First-principles data

| compound | space group | functional | overall share of the conduction edge's spins on one axis in r2SCAN [%] | valley splitting of the valence edge in r2SCAN [meV] |
|---|---|---|---|---|
| Co$_{2}$GaNb$_{2}$Sb | R3m | r2SCAN with spin-orbit coupling | 34 | 0.000 |
| half-Heusler PdSnZr | - | r2SCAN with spin-orbit coupling | 33 | 0.000 |
| BaOTeZn | P6$_{3}$mc | r2SCAN with spin-orbit coupling | 50 | 0.000 |
| half-Heusler HfPdSn | - | r2SCAN with spin-orbit coupling | 33 | 0.000 |